Computed values

Crystal & System & Theory & Remark & Core-level Co 2p3/2 binding-energy shift (relative to the substrate's own line) [eV] \\
\hline
adsorbate-free Co(0001) & surface Co atom (bonded to 9 Co, and to 2 C of the adsorbate; 0.1 Å above the adsorbate-free surface's top heavy atom; one of 2 alike) beside reacted PhSH (split into C6H5S (on Co) and H (on Co)), adsorbate coverage of 1.19 per nm² & RPBE ΔSCF on r2SCAN+rVV10 geometries & its lab check passed, but had no case like this; other products may be lower; about the mean of a spin-split line & -0.11 \\